DFT results

According to HISS, silicon dangling bond with two Si neighbors and one O neighbor, near the interface of a Hf0.5Zr0.5O2/SiO2 bilayer on Si(001) (0.6 Å inside the Si from interface 1, where its top (001) surface meets SiO2) (remark: one site in one model; the same calculation in HSE06 failed its lab check) has a U_eff = E(q+1) + E(q−1) − 2E(q) at q = 0 of 1.18 eV. According to HISS, a Si vacancy near the interface of SiO2 on Si(001) under 1.5% biaxial tension (2.1 Å into the Si from interface 1, at a site bonded to 4 Si) (remark: one site in one model; the defect moves or rebonds away from this site; includes a wider rearrangement of the stack; the same calculation in HSE06 missed its lab check) has a U_eff = E(q+1) + E(q−1) − 2E(q) at q = +1 of 0.05 eV. According to r2SCAN, interstitial H near the interface of monoclinic HfO2(001) on amorphous SiO2 (0.9 Å into the amorphous SiO2 from interface 1, bonded to 1 O at charge +1, bonded to 1 Si at charge -1) (remark: one site in one model; the H stays a proton, with its electrons on the stack's own atoms; the same calculation in HSE06 missed its lab check) has a U_eff = E(q+1) + E(q−1) − 2E(q) at q = 0 of -2.97 eV. At the HISS level, oxygen interstitial near the heterointerface of an amorphous HfO2 film on amorphous InGaZn4O7 (site in a-HfO2 at 1.2 Å from interface no. 1, bound to 2 O in the +2 state and to 2 Hf plus 1 Zn in the -2 state) (remark: one site in one model; the defect moves or rebonds away from this site; its depth differs with its charge; the same calculation in HSE06 missed its lab check) shows a U_eff = E(q+1) + E(q−1) − 2E(q) at q = +1 of -1.27 eV. According to HSE06 (relaxed in HSE06), a substitutional nitrogen impurity (N_O) in an amorphous oxide of Ga and Zn in the atomic ratio 1:5 (in place of an O atom that had two Ga neighbors at 1.82 and 1.84 Å and one Zn neighbor at 1.98 Å) (remark: a learned potential made the glass; not checked against measurements, and a related check on crystals missed; one site in one model) has a U_eff of 1.07 eV. At the HISS level, an interstitially incorporated O2 molecule in amorphous indium-gallium oxide (In:Ga molar ratio of 1:2) (averaged over void-adjacent sites) (remark: a learned potential made the glass; not checked against measurements, and a related check on crystals missed) shows a U_eff of 0.31 eV. According to HISS, O at an interstitial site in amorphous In-Ga-Zn oxide (In:Ga:Zn = 4:1:1 at. ratio) (at a site where it rests at charge 0 as a peroxide ion, with O bonded to In at 2.32 Å, In at 2.35 Å, Zn at 2.49 Å, and O bonded to In at 2.24 Å, In at 2.27 Å, In at 2.62 Å) (remark: a learned potential made the glass; not checked against measurements, and a related check on crystals missed; a single hole may be bound too weakly; one site in one model; includes a lasting rearrangement of the glass) has a U_eff of -1.14 eV. According to HSE06 (relaxed in HSE06), an interstitial O2 molecule in 2:3:1 amorphous In-Ga-Zn oxide (ratio In:Ga:Zn) (void-adjacent site, q = 0 geometry: triplet O2, d(O–In) = 2.53 Å, no metal bond on the second O) (remark: a learned potential made the glass; not checked against measurements, and a related check on crystals missed; one site in one model) has a U_eff of 0.30 eV. At the HSE06 level, hydrogen interstitial near the heterointerface of an amorphous Hf0.5Zr0.5O2 film on amorphous SiO2 (site in a-Hf0.5Zr0.5O2 at 4.5 Å from interface no. 1, bound to 1 O in the +2 state and to 1 Hf plus 1 Zr in the -2 state) (remark: one site in one model; the H stays a proton, with its electrons on the stack's own atoms; its depth differs with its charge; this method missed its lab check) shows a U_eff = E(q+1) + E(q−1) − 2E(q) at q = 0 of -2.68 eV and a U_eff = E(q+1) + E(q−1) − 2E(q) at q = -1 of 2.59 eV. According to HSE06, the +2 charge state of the peroxide created when holes self-trap in amorphous InGaZnO4 (localized within a few Å of an O site at the valence band maximum, originally coordinated by one Ga (1.87 Å) and two Zn (1.94, 2.07 Å)) (remark: a learned potential made the glass; not checked against measurements, and a related check on crystals missed; a single hole may be bound too weakly; one site in one model) has a U_eff of -1.16 eV. According to HSE06, an O vacancy near the interface of HfO2/SiO2 on Si(001) (2.2 Å into the amorphous SiO2 from interface 4, the lower (001) face of Si against SiO2, at a site bonded to 2 Si) (remark: one site in one model; a nearby site is lower; a lower state of another sort isn't counted; this method missed its lab check) has a U_eff = E(q+1) + E(q−1) − 2E(q) at q = +1 of 0.26 eV. At the HSE06 level, a C vacancy near the interface of SiO2 on 4H-SiC(11-20) (0.8 Å into the 4H-SiC from interface 2, at a site bonded to 1 O + 3 Si) (remark: one site in one model; a charge may be bound only by the small cell; an unsure charge correction; this method missed its lab check) shows a U_eff = E(q+1) + E(q−1) − 2E(q) at q = -2 of -2.80 eV.